DFT results

Crystal & Functional & Remark & Result \\
\hline
R-3m Bi2Te2S(0001) on Fm-3m PbS(111) & r²SCAN+rVV10 & - & interface separation energy 0.298 J/m²; shortest distance across the interface 3.55 Å; interfacial dipole energy 0.0699 eV \\
NbB2 (10-11) grown on MgO (100) & r²SCAN+rVV10 & this method failed a lab check: work of separation & interface separation energy 0.991 J/m² \\
Cr5B3 (112) grown on IrGe4 (10-10) & r²SCAN+rVV10 & - & interface separation energy 4.11 J/m²; shortest distance across the interface 2.22 Å; Φ(Cr5B3) − Φ(IrGe4) 0.387 eV \\
GaAs (110) grown on XeF4 (10-2) & r²SCAN+rVV10 & - & interface separation energy 2.70 J/m²; shortest distance across the interface 1.73 Å; interfacial dipole energy -3.33 eV \\